DFT results

tetragonal FeMnO₆Sb (P4₂nm), temp. 600 K | r2SCAN+U | size of cubic forces relative to harmonic forces in per cent for classical thermal motion: 18 | percentage of the inverse lifetime of heat-carrying phonons due to four-phonon collisions: 6 | off-diagonal contribution to lattice thermal conductivity in percent: 6
monoclinic Nb₃O₂₀TaV₄ (Pm), holes in the valence band | r2SCAN + SOC | thermopower S with 1e+18 carriers/cm³ at 600 K: 750 μV/K | thermopower S with 1e+19 carriers/cm³ at 600 K: 552 μV/K | thermopower S with 1e+20 carriers/cm³ at 600 K: 354 μV/K | thermopower S with 1e+21 carriers/cm³ at 600 K: 159 μV/K